PBEsol ΔSCF on r²SCAN+rVV10 geometries predicts that a surface Al atom (bonded to 5 O; 1.9 Å below the adsorbate-free surface's top heavy atom) beside intact adsorbed CF2 on amorphous Al2O3 with 7.2 OH groups/nm² (coverage 0.90 per nm²) (remark: its lab check passed, but had no case like this; one small patch, and a learned potential made the glass; the surface is metastable, as it has a lower form; its calibration, in a metal, may not carry over; at best metastable, as a reacted form is lower; a bond of the surface opens) has an Al 2p3/2 BE (vs. E_vac of the adsorbate-free surface, one-point calibration to experiment) of 79.44 eV.